DFT results

Within derived from the RPA on formation and cohesion (on r2SCAN's orbitals), kotulskite (palladium monotelluride) is found to have a RPA formation energy of the compound per Te atom of -0.68 eV.
Pd$_{3}$Te$_{8}$ [R-3] was studied in derived from the RPA on formation and cohesion (on r2SCAN's orbitals), where its RPA formation energy of the compound per Te atom equals -0.32 eV.
Within derived from the RPA on formation and cohesion (on r2SCAN's orbitals), Zr$_{3}$Te$_{2}$ [I4/mmm] is found to have a RPA formation energy of the compound per Te atom of -2.05 eV.